Sc5Ru4Hg (space group P4/mmm, tetragonal), Mössbauer hyperfine parameters of 99Ru
functional: r2SCAN meta-GGA
mean isomer shift against Ru metal: -0.10 mm/s

Zr3Ru4In (space group R-3m, rhombohedral), Mössbauer hyperfine parameters of 99Ru
functional: r2SCAN meta-GGA
mean isomer shift against Ru metal: -0.26 mm/s

Ca2LaRuO6 (space group P-1, triclinic), Mössbauer hyperfine parameters of 99Ru
functional: r2SCAN meta-GGA
mean isomer shift against Ru metal: 0.07 mm/s

Ru4Ga3Al (space group Pmmm), 99Ru Mössbauer spectrum
functional: r2SCAN meta-GGA
mean isomer shift against Ru metal: -0.53 mm/s

Ba4Ru3NbO12 (space group R-3m), 99Ru Mössbauer spectrum
functional: r2SCAN meta-GGA
mean isomer shift against Ru metal: -0.35 mm/s

Nb4NiRu5 (space group C2/m, monoclinic), Mössbauer hyperfine parameters of 99Ru
functional: r2SCAN meta-GGA
mean isomer shift against Ru metal: 0.00 mm/s

Gd5Ru19P12 (space group P-62m, hexagonal), Mössbauer hyperfine parameters of 99Ru
functional: r2SCAN meta-GGA
mean isomer shift against Ru metal: -0.39 mm/s

hollandite-type BaRu6O12, Mössbauer hyperfine parameters of 99Ru
functional: r2SCAN meta-GGA
mean isomer shift against Ru metal: -0.36 mm/s

ScRu3Al2 (space group Cmmm, orthorhombic), Mössbauer hyperfine parameters of 99Ru
functional: r2SCAN meta-GGA
mean isomer shift against Ru metal: -0.33 mm/s

RuP2O7 (space group P-1, triclinic), Mössbauer hyperfine parameters of 99Ru
functional: r2SCAN meta-GGA
mean isomer shift against Ru metal: -0.31 mm/s

Y2Ru (space group P-62m, hexagonal), Mössbauer hyperfine parameters of 99Ru
functional: r2SCAN meta-GGA
mean isomer shift against Ru metal: 0.17 mm/s

Y5NbRu6 (space group Immm), 99Ru Mössbauer spectrum
functional: r2SCAN meta-GGA
mean isomer shift against Ru metal: -0.15 mm/s

Tc2Ru5Ir (space group Amm2, orthorhombic), Mössbauer hyperfine parameters of 99Ru
functional: r2SCAN meta-GGA
mean isomer shift against Ru metal: 0.02 mm/s

ScRu5Ga4 (space group P4/mmm, tetragonal), Mössbauer hyperfine parameters of 99Ru
functional: r2SCAN meta-GGA
mean isomer shift against Ru metal: -0.51 mm/s

Ta2FeRu5B2 (space group P4/mbm, tetragonal), Mössbauer hyperfine parameters of 99Ru
functional: r2SCAN meta-GGA
mean isomer shift against Ru metal: -0.14 mm/s

V2WRu9 (space group R3m, rhombohedral), Mössbauer hyperfine parameters of 99Ru
functional: r2SCAN meta-GGA
mean isomer shift against Ru metal: 0.07 mm/s

Y3HfRu4 (space group P4/mmm, tetragonal), Mössbauer hyperfine parameters of 99Ru
functional: r2SCAN meta-GGA
mean isomer shift against Ru metal: -0.17 mm/s

Zr3Nb3Ru10B4 (space group Amm2, orthorhombic), Mössbauer hyperfine parameters of 99Ru
functional: r2SCAN meta-GGA
mean isomer shift against Ru metal: -0.12 mm/s

RuSbTe (space group P21, monoclinic), Mössbauer hyperfine parameters of 99Ru
functional: r2SCAN meta-GGA
mean isomer shift against Ru metal: -0.55 mm/s

BiCm3Ru4O14 (space group C2), 99Ru Mössbauer spectrum
functional: r2SCAN meta-GGA
mean isomer shift against Ru metal: -0.31 mm/s

La4Ru2In (space group P1, triclinic), Mössbauer hyperfine parameters of 99Ru
functional: r2SCAN meta-GGA
mean isomer shift against Ru metal: -0.03 mm/s

Sc4Ru5Ga (space group P4/mmm), 99Ru Mössbauer spectrum
functional: r2SCAN meta-GGA
mean isomer shift against Ru metal: -0.23 mm/s

Sr5Ru4O15 (space group P-3c1), 99Ru Mössbauer spectrum
functional: r2SCAN meta-GGA
mean isomer shift against Ru metal: 0.03 mm/s

Zr3TiRu4 (space group Pmmm, orthorhombic), Mössbauer hyperfine parameters of 99Ru
functional: r2SCAN meta-GGA
mean isomer shift against Ru metal: -0.04 mm/s